crystal	space group	system	theory	remark	result
SnAlFe	I4mm, no. 107	constrained to the FeAlGe lattice	SevenNet-0 (machine-learned potential)	-	shear modulus (Hill average) 54.74 GPa; Young's modulus (Hill average) 155.3 GPa; elastic constant C11 333.2 GPa; elastic constant C12 288.7 GPa; elastic constant C13 309.9 GPa; elastic constant C33 426.3 GPa
Pt3Cu5	Cmmm	-	SevenNet-l3i5 (machine-learned potential)	-	shear modulus (Hill average) 53.92 GPa; Young's modulus (Hill average) 146.0 GPa; Poisson's ratio (Hill average) 0.353; longitudinal speed of sound in a polycrystal 4.123 km/s; transverse speed of sound in a polycrystal 1.962 km/s; elastic Debye temperature 276.8 K
Ag6Ni5Mn	Immm, no. 71	-	SevenNet-0 (machine-learned potential)	-	shear modulus (Hill average) 36.80 GPa; Young's modulus (Hill average) 100.5 GPa; Poisson's ratio (Hill average) 0.365; longitudinal speed of sound in a polycrystal 4.269 km/s; transverse speed of sound in a polycrystal 1.968 km/s; elastic Debye temperature 270.7 K
Ge6Se5Te	C2/m	-	PET-MAD-S 1.6 (machine-learned potential)	-	shear modulus (Hill average) 31.26 GPa; Young's modulus (Hill average) 74.61 GPa; Poisson's ratio (Hill average) 0.193; longitudinal speed of sound in a polycrystal 3.837 km/s; transverse speed of sound in a polycrystal 2.366 km/s; elastic Debye temperature 270.4 K
MgAsF5	Immm	-	DFT-PBEsol	doubtful: the cell is unstable against strain in DFT	shear modulus (Hill average) 32.04 GPa; Young's modulus (Hill average) 84.59 GPa; Poisson's ratio (Hill average) 0.320; longitudinal speed of sound in a polycrystal 5.974 km/s; transverse speed of sound in a polycrystal 3.074 km/s; elastic Debye temperature 429.5 K
K2N2F	C2/m	-	PET-MAD-S 1.6 (machine-learned potential)	-	shear modulus (Hill average) 13.90 GPa; Young's modulus (Hill average) 35.40 GPa; Poisson's ratio (Hill average) 0.274; longitudinal speed of sound in a polycrystal 4.423 km/s; transverse speed of sound in a polycrystal 2.469 km/s; elastic Debye temperature 310.9 K
Al5Cu4Ru	C2/m, no. 12	-	MACE-MPA-0 (machine-learned potential)	-	shear modulus (Hill average) 64.84 GPa; Young's modulus (Hill average) 165.3 GPa; Poisson's ratio (Hill average) 0.274; longitudinal speed of sound in a polycrystal 6.050 km/s; transverse speed of sound in a polycrystal 3.374 km/s; elastic Debye temperature 460.9 K
Ni4Co3Fe8Mn	P4mm, no. 99	-	PET-OMat-S (machine-learned potential)	-	shear modulus (Hill average) 67.96 GPa; Young's modulus (Hill average) 174.3 GPa; elastic constant C11 263.3 GPa; elastic constant C12 16.01 GPa; elastic constant C13 110.7 GPa; elastic constant C33 204.6 GPa
InWBa2O6	Fm-3m, no. 225	-	PET-MAD-S 1.6 (machine-learned potential)	-	shear modulus (Hill average) 82.85 GPa; Young's modulus (Hill average) 208.9 GPa; elastic constant C11 266.7 GPa; elastic constant C12 85.06 GPa; elastic constant C44 77.93 GPa; Poisson's ratio (Hill average) 0.261
RuSrTeO6	P312, no. 149	-	N12	-	shear modulus (Hill average) 46.29 GPa; Young's modulus (Hill average) 120.7 GPa; elastic constant C11 223.8 GPa; elastic constant C12 114.7 GPa; elastic constant C13 55.86 GPa; elastic constant C33 109.2 GPa
MoMnBa2O6	Fm-3m, no. 225	-	DFT-r2SCAN	doubtful	shear modulus (Hill average) 67.98 GPa; Young's modulus (Hill average) 174.6 GPa; elastic constant C11 205.8 GPa; elastic constant C12 99.31 GPa; elastic constant C44 80.03 GPa; Poisson's ratio (Hill average) 0.284
ZrTb3P4	Cmmm, no. 65	-	PET-OMat-S (machine-learned potential)	-	shear modulus (Hill average) 63.70 GPa; Young's modulus (Hill average) 156.9 GPa; Poisson's ratio (Hill average) 0.232; longitudinal speed of sound in a polycrystal 5.250 km/s; transverse speed of sound in a polycrystal 3.101 km/s; elastic Debye temperature 366.8 K
PbSrTe2	P4/mmm, no. 123	-	DFT-PBEsol	-	shear modulus (Hill average) 21.61 GPa; Young's modulus (Hill average) 54.97 GPa; elastic constant C11 69.77 GPa; elastic constant C12 40.59 GPa; elastic constant C13 9.37 GPa
PbLa2CaO6	R-3, no. 148	-	MACE-MPA-0 (machine-learned potential)	-	shear modulus (Hill average) 45.15 GPa; Young's modulus (Hill average) 114.9 GPa; elastic constant C11 180.7 GPa; elastic constant C12 80.67 GPa; elastic constant C13 37.91 GPa; elastic constant C33 117.2 GPa
WLiRbO4	P63, no. 173	constrained to the RbLiCrO4 lattice	PET-OMat-S (machine-learned potential)	-	shear modulus (Hill average) 12.87 GPa; Young's modulus (Hill average) 35.04 GPa; elastic constant C11 54.51 GPa; elastic constant C12 34.23 GPa; elastic constant C13 32.25 GPa; elastic constant C33 75.67 GPa
Nb4Ti	C2/m, no. 12	-	PET-OMat-S (machine-learned potential)	-	shear modulus (Hill average) 21.67 GPa; Young's modulus (Hill average) 62.09 GPa; Poisson's ratio (Hill average) 0.432; longitudinal speed of sound in a polycrystal 4.861 km/s; transverse speed of sound in a polycrystal 1.677 km/s; elastic Debye temperature 216.3 K
SnZn7Ba2	P-4m2, no. 115	-	PET-OMat-S (machine-learned potential)	-	shear modulus (Hill average) 14.28 GPa; Young's modulus (Hill average) 38.22 GPa; elastic constant C11 66.28 GPa; elastic constant C12 13.63 GPa; elastic constant C13 36.70 GPa; elastic constant C33 49.07 GPa
AlAgY	C2/m, no. 12	-	PET-OMat-S (machine-learned potential)	-	shear modulus (Hill average) 31.84 GPa; Young's modulus (Hill average) 83.27 GPa; energy relative to the Imm2 structure 29.72 meV/atom; Poisson's ratio (Hill average) 0.308; longitudinal speed of sound in a polycrystal 4.488 km/s; transverse speed of sound in a polycrystal 2.365 km/s
Sc4RuNi2Zn	R-3m	-	MACE-MPA-0 (machine-learned potential)	-	shear modulus (Hill average) 46.60 GPa; Young's modulus (Hill average) 121.1 GPa; elastic constant C11 160.4 GPa; elastic constant C12 75.65 GPa; elastic constant C13 67.76 GPa; elastic constant C33 162.1 GPa
W2Ca2N5	C2/m, no. 12	-	PET-OMAD-S (machine-learned potential)	-	shear modulus (Hill average) 53.83 GPa; Young's modulus (Hill average) 142.3 GPa; Poisson's ratio (Hill average) 0.321; longitudinal speed of sound in a polycrystal 5.558 km/s; transverse speed of sound in a polycrystal 2.851 km/s; elastic Debye temperature 390.5 K
RuCs2Cl5Br	I4mm, no. 107	-	PET-OMat-S (machine-learned potential)	-	shear modulus (Hill average) 5.33 GPa; Young's modulus (Hill average) 13.47 GPa; elastic constant C11 17.68 GPa; elastic constant C12 5.33 GPa; elastic constant C13 6.63 GPa; elastic constant C33 13.20 GPa
Mo2Ru3IrCo2	Pmm2	-	SevenNet-0 (machine-learned potential)	-	shear modulus (Hill average) 41.83 GPa; Young's modulus (Hill average) 118.7 GPa; Poisson's ratio (Hill average) 0.419; longitudinal speed of sound in a polycrystal 4.954 km/s; transverse speed of sound in a polycrystal 1.850 km/s; elastic Debye temperature 261.4 K
CuGeBi2	I-42d, no. 122	-	MACE-MPA-0 (machine-learned potential)	-	shear modulus (Hill average) 4.75 GPa; Young's modulus (Hill average) 13.75 GPa; elastic constant C11 48.98 GPa; elastic constant C12 45.36 GPa; elastic constant C13 39.60 GPa; elastic constant C33 47.80 GPa
wurtzite MgS	-	from an initial WZ structure	PET-OMAD-S (machine-learned potential)	-	shear modulus (Hill average) 15.41 GPa; Young's modulus (Hill average) 42.33 GPa; elastic constant C11 78.73 GPa; elastic constant C12 48.26 GPa; elastic constant C13 44.78 GPa; elastic constant C33 69.56 GPa
NiPt4Fe5	Pmmm, no. 47	-	MACE-MPA-0 (machine-learned potential)	-	shear modulus (Hill average) 78.90 GPa; Young's modulus (Hill average) 208.5 GPa; Poisson's ratio (Hill average) 0.322; longitudinal speed of sound in a polycrystal 4.688 km/s; transverse speed of sound in a polycrystal 2.404 km/s; elastic Debye temperature 335.8 K
InAlPBi	P3m1, no. 156	constrained to the InAlPSb lattice	DFT-r2SCAN	-	shear modulus (Hill average) 27.25 GPa; Young's modulus (Hill average) 71.81 GPa; elastic constant C11 107.0 GPa; elastic constant C12 51.33 GPa; elastic constant C13 35.96 GPa; elastic constant C33 130.8 GPa
Mn3W4	R-3m, no. 166	-	SevenNet-0 (machine-learned potential)	-	shear modulus (Hill average) 28.90 GPa; Young's modulus (Hill average) 83.19 GPa; elastic constant C11 273.2 GPa; elastic constant C12 209.6 GPa; elastic constant C13 190.5 GPa; elastic constant C33 325.7 GPa
Sn2C9Si5	R3m, no. 160	-	PET-OMat-S (machine-learned potential)	-	shear modulus (Hill average) 68.49 GPa; Young's modulus (Hill average) 178.7 GPa; elastic constant C11 203.3 GPa; elastic constant C12 115.6 GPa; elastic constant C13 98.82 GPa; elastic constant C33 375.4 GPa
SnPbMgTe3	P3m1, no. 156	-	MACE-MPA-0 (machine-learned potential)	-	shear modulus (Hill average) 21.15 GPa; Young's modulus (Hill average) 54.00 GPa; elastic constant C11 63.96 GPa; elastic constant C12 24.08 GPa; elastic constant C13 30.57 GPa; elastic constant C33 65.19 GPa
Al6CuNiPt2	P3m1, no. 156	-	MACE-MPA-0 (machine-learned potential)	-	shear modulus (Hill average) 71.49 GPa; Young's modulus (Hill average) 184.0 GPa; elastic constant C11 223.3 GPa; elastic constant C12 90.80 GPa; elastic constant C13 98.89 GPa; elastic constant C33 281.3 GPa
Mo3Au2	I4/mmm	on the lattice of Nb3Au2	PET-MAD-S 1.6 (machine-learned potential)	-	shear modulus (Hill average) 48.23 GPa; Young's modulus (Hill average) 128.3 GPa; elastic constant C11 167.2 GPa; elastic constant C12 114.6 GPa; elastic constant C13 102.6 GPa; elastic constant C33 163.2 GPa
Sc8B2N2Se3S	C2/m, no. 12	-	PET-OMAD-S (machine-learned potential)	-	shear modulus (Hill average) 81.25 GPa; Young's modulus (Hill average) 196.6 GPa; Poisson's ratio (Hill average) 0.210; longitudinal speed of sound in a polycrystal 7.038 km/s; transverse speed of sound in a polycrystal 4.264 km/s; elastic Debye temperature 559.7 K